Computed values

[HSE06+D3(BJ)] TaNb3S8 (No. 166) (remark: doubtful: it includes the strain energy of another functional's geometry): ΔE_mix vs. R-3m TaS2 and R-3m NbS2 = -1.887 meV atom⁻¹